{"compound": "MgPt2In", "space_group": "Pmm2", "method": "HISS", "density of states within about 0.2 eV of the Fermi energy [states/eV per atom]": 0.210, "average Fermi velocity [10⁵ m/s]": 13.29}
{"compound": "tetragonal Ag4CuAu3Sb4", "space_group": "I-42m", "method": "PET-MAD-S 1.6 (machine-learned potential)", "volume per atom [Å³ per atom]": 21.0}
{"compound": "cubic LiZrRhSi", "space_group": "F-43m", "method": "GGA-PBEsol", "formation energy from the elements [eV atom⁻¹]": -0.83}
{"compound": "Rb2PoCl6", "space_group": "I4/m", "method": "r2SCAN meta-GGA", "theoretical lowest direct bandgap [eV]": 3.837}